Computed values

| formula | space group | functional | CIELAB lightness | CIELAB a* | CIE 1976 b* coordinate | chroma (C*ab) |
|---|---|---|---|---|---|---|
| Y4SbSe2 | Cmcm, no. 63 | r²SCAN+rVV10 | 69 | 0.00 | 11 | 11 |